Simulation summary

HSE06 run on MnGa2S4 [I-4], +3% (001) biaxial strain (remark: doubtful: two programs disagree under PBEsol) finished: mean nearest-neighbor separation = 2.313 angstrom, shortest center-to-vertex distance in the Ga coordination polyhedron = 2.284 angstrom, first-shell Ga bond distance (max.) = 2.299 angstrom
r²SCAN run on MgGaAlO4 [R3m], at the lattice parameters of MgInAlO4 finished: mean nearest-neighbor separation = 1.964 angstrom, mean distance between the gallium site and the 6 closest atoms = 2.127 angstrom
r²SCAN run on MgTiAu2Si2 [P-6m2], at the lattice parameters of MgScAu2Si2 finished: mean nearest-neighbor separation = 2.601 angstrom, mean distance between the titanium site and the 14 closest atoms = 2.991 angstrom
HSE06 run on wurtzite GaAs, shear strain of +6.75% between the [0001] and [11-20] directions finished: mean nearest-neighbor separation = 2.442 angstrom, shortest center-to-vertex distance in the Ga coordination polyhedron = 2.442 angstrom, first-shell Ga bond distance (max.) = 2.478 angstrom